- PbSn2Mg2Te5 (lead tin magnesium telluride) in #107, +3% [110] uniaxial strain, lateral dimensions fixed: MACE-MPA-0 (machine-learned potential) E(ε) − E(0) 6.640 meV per atom, axial stress under uniaxial loading (tensile positive) 2.158 GPa
- WC-type WN: DFT (LDA) electronic density of states near the Fermi level (within about 0.2 eV) 0.484 states/eV per atom, Fermi velocity averaged over the Fermi surface 7.383 10⁵ m/s
- UAsTe in I4/mmm: DFT-PBEsol electronic density of states near the Fermi level (within about 0.2 eV) 2.399 states/eV per atom, spin polarization near EF 82.65 %, largest local magnetic moment (spin contribution) 1.794 μB; vs measured: ordered moment = 1.29 μB (for U, neutron diffraction)
- Mn4CuTe8 (manganese copper telluride) in #216: DFT-PBEsol (remark: without LO-TO splitting) highest Γ-point phonon frequency 244 cm^-1